Compound	Space group	Functional	Result
Cu3Te2S2	C2/m	r2SCAN	average Bader volume per Cu atom 13.4 Å³; average Bader volume per Te atom 29.2 Å³; average Bader volume per S atom 22.3 Å³
Hf2ZrP	Cmcm	r2SCAN	average Bader volume per Hf atom 19.1 Å³; average Bader volume per Zr atom 17.6 Å³; average Bader volume per P atom 21.7 Å³
LiRh2Ge	Fm-3m	r2SCAN	closest Li–Rh contact distance 2.54 Å; closest Rh–Ge contact distance 2.54 Å
Sc6MnGa5	Immm	r2SCAN	mean Mn spin magnetic moment including the spin polarization it induces 2.32 Bohr magnetons
InIrF6	C2/m	r2SCAN+rVV10	conduction-band effective mass at 2° from [10−1] 0.50 m₀; electron m* (∥ b) 1.5 m₀; conduction-band effective mass at 2° from [101] 1.5 m₀
La4AsN2Te2	C2/m	HSE06	largest unsigned sphere-projected magnetic moment among arsenic sites 0.38 Bohr magnetons; largest unsigned sphere-projected magnetic moment among tellurium sites 0.10 Bohr magnetons
Ti2NbC3	Pnma	r2SCAN	Nb-site Vzz 0.81 ×10²¹ V/m²; Nb-site field-gradient asymmetry parameter 0.05; modulus of the niobium nuclear quadrupole coupling e²Qq/h 6.27 MHz; highest nuclear quadrupole resonance frequency of niobium 1.04 MHz
Cs4Np3VS8	R-3m	r2SCAN+rVV10	magnetic moment at the Np site 3.45 Bohr magnetons; magnetic moment at the V site 2.47 Bohr magnetons
CuMnSnS4	Imma	HSE06	calculated E_gap 0.00 eV
Cs2ZrCl8	C2/m	r2SCAN+rVV10	mean atomic volume 32.8 Å^3/atom
Sr2BeP2	Cmc2_1	r2SCAN	elastic constant C44 31.4 GPa; elastic constant C55 32.8 GPa; elastic constant C66 40.7 GPa
Sr2CuAu4Ge3	P-4m2	r2SCAN	lightness (L*) 79; colour parameter a* -3; b* -3; C* 4
ZrRuB4	Pbam	r2SCAN	lightness (L*) 77; colour parameter a* -4; b* 6; C* 7
beta-ReCl4	-	r2SCAN+rVV10	G 12.2 GPa; modulus of elasticity 29.7 GPa; ν 0.22; theoretical density 4.59 g/cm^3; incompressibility K 15.5 GPa; universal anisotropy index A^U 1.1
BaSnOS	Pbcm	r2SCAN+rVV10 shifted to the HSE06 gap	a-axis refractive index at 589 nm 2.35; refractive index along the b axis at 589 nm 2.50; refractive index along the c axis at 589 nm 2.38
Sc8Ge3Te4S	R-3m	r2SCAN	bulk elastic modulus 75 GPa
Tl4TeO5	P-1	r2SCAN	closest Te–O contact distance 1.89 Å; closest Tl–O contact distance 2.36 Å
beta-U2N3	-	r2SCAN	elastic constant C11 371 GPa; elastic constant C12 171 GPa; elastic constant C13 133 GPa; elastic constant C33 246 GPa; elastic constant C44 122 GPa; elastic constant C14 41.6 GPa
HfCoB4	Pbam	r2SCAN	electronic density of states N(EF) with SO coupling 0.30 per eV per atom; cohesive energy including spin-orbit coupling 6.51 eV/atom
Pu3Sb	Pm-3m	r2SCAN+rVV10	reflectivity at 450 nm 48 %; reflectivity at 550 nm 53 %; reflectivity at 633 nm 56 %; reflectivity at 650 nm 58 %
CaCuPuSe3	Cmcm	r2SCAN shifted to the HSE06 gap	a-axis refractive index at 589 nm 3.53; refractive index along the b axis at 589 nm 2.89; refractive index along the c axis at 589 nm 3.27
CdIrAsO6	P-31c	r2SCAN	Néel temperature 195 K; mean-field ordering temperature 323 K; Weiss constant θ 293 K; magnon energy bandwidth 140 meV; maximum spin wave speed c_max 8.9 km s⁻¹; lowest spin-wave speed c_min 2.9 km s⁻¹
C10H16N6NiO6	P2_1/c	r2SCAN+rVV10	distance to the convex hull 352 meV atom⁻¹; cohesive energy Ec 4.48 eV/atom; theoretical density 1.70 g/cm^3
HfRhSn	P-62m	r2SCAN	ε1 at 633 nm 17; imaginary permittivity ε″ at 633 nm 20
K3Sb(NO3)3F3	Cmc2_1	r2SCAN	Sb-site Vzz -36.8 ×10²¹ V/m²; Sb-site field-gradient asymmetry parameter 0.03; modulus of the antimony nuclear quadrupole coupling e²Qq/h 483 MHz; highest nuclear quadrupole resonance frequency of antimony 145 MHz
CaNbF6	P-1	r2SCAN	magnetic moment at the Nb site 0.49 Bohr magnetons
RbTiCl4	C2/c	r2SCAN+U+rVV10	300 K effective density of valence-band states NV 1e+20 per cm³; energy separation to the next valence band of the same spin 0.02 eV; E_VBM − E_VBM(opposite spin) 1.50 eV
MgNb2Rh3	P4/mmm	r2SCAN	worst-axis ρ0λ 11.2 ×10⁻¹⁶ Ω m²
BaPdGe2	Pmmn	r2SCAN	imaginary part of the interband dielectric function at 3 eV 11; imaginary part of the interband dielectric function at 5 eV 6.0
FrScS2	R-3m	r2SCAN+rVV10	calculated Eg^dir 2.57 eV; calculated SOC-corrected band gap 1.83 eV; calculated smallest direct gap including spin–orbit coupling (SOC) 2.51 eV
Sr2CuAg	P2_1/m	r2SCAN	elastic constant C44 17.1 GPa; elastic constant C55 15.0 GPa; elastic constant C66 19.6 GPa; elastic constant C15 5.6 GPa; elastic constant C25 0.5 GPa; elastic constant C35 -2.9 GPa
CrHPO3·2H2O	P2_12_12_1	r2SCAN+U	distance to the convex hull 49 meV atom⁻¹; theoretical density 2.40 g/cm^3